First-principles data

When the reaction MoO2Br* + H2 → MoHOBr(OH)* on amorphous SiO2 with 4.1 OH per nm², carrying the product of O-H* + MoO2Br2 → O-MoO2Br* + HBr (1.45 nm² cell, gas at 10 Pa) is calculated with transition-state theory on r2SCAN+rVV10 (remark: not checked against measurements; a lower path may exist; one patch of a glass that a learned potential made; the product can fall back, so it assumes a further step that takes 1 s; the slab has a lower form; with estimated vibrations), the log10 of the net turnover frequency in s⁻¹ at 150 °C, neglecting competing reactions is -13.4, the log10 of the net turnover frequency in s⁻¹ at 250 °C, neglecting competing reactions is -11.9, the log10 of the net turnover frequency in s⁻¹ at 350 °C, neglecting competing reactions is -11.8 and the log10 of the net turnover frequency in s⁻¹ at 450 °C, neglecting competing reactions is -11.8.